Within r2SCAN, Co1 Ru4 Sc5 in P4/mmm, #123 is found to have a bare intraband plasma frequency ħω_p of 5.65 eV, a smallest eigenvalue of the unscreened plasma frequency tensor of 4.28 eV, a lowest plasmon frequency of 11.42 eV, a solar energy absorption of an opaque layer of 42 %, a visible light transmittance of a 10 nm film of 34 % and a hyperbolic window width of 0.00 eV.
Within r2SCAN, Al5 Sr1 Zn7 in Imm2, #44 is found to have a bare intraband plasma frequency ħω_p of 5.61 eV, a smallest eigenvalue of the unscreened plasma frequency tensor of 4.73 eV, a lowest plasmon frequency of 13.16 eV, a −ε<sub>1</sub>/ε<sub>2</sub> at 633 nm of 0.76, a solar energy absorption of an opaque layer of 22 % and a visible light transmittance of a 10 nm film of 12 %.
Within r2SCAN, Ag10 La1 Zn2 in Fmmm, #69 is found to have a bare intraband plasma frequency ħω_p of 4.62 eV, a smallest eigenvalue of the unscreened plasma frequency tensor of 4.06 eV, a lowest plasmon frequency of 7.88 eV, a −ε<sub>1</sub>/ε<sub>2</sub> at 633 nm of 1.3, a solar energy absorption of an opaque layer of 24 % and a visible light transmittance of a 10 nm film of 33 %.
Within r2SCAN, Al1 Au3 Sr2 Zn4 in P-4m2, #115 is found to have a bare intraband plasma frequency ħω_p of 5.08 eV, a smallest eigenvalue of the unscreened plasma frequency tensor of 3.11 eV, a lowest plasmon frequency of 10.07 eV, a −ε<sub>1</sub>/ε<sub>2</sub> at 633 nm of 0.83, a solar energy absorption of an opaque layer of 28 % and a visible light transmittance of a 10 nm film of 29 %.